Calculated properties

r2SCAN run on Co2Ge3 (C2/c), (010) surface finished: E_surf = 1.09 J m⁻²
r2SCAN run on Ti2AlN MAX phase(10-10) finished: E_surf = 1.87 J m⁻²
r2SCAN+rVV10 run on rubidium rhodizonate (RbC3O3) (C2/m) (remark: with a line 74% as strong at 368 cm⁻¹) finished: Raman shift of the strongest line from 120 to 400 cm⁻¹ = 124 cm⁻¹
r2SCAN run on Au4Al3 (I4/mmm) finished: average volume per atom = 16.4 Å³ per atom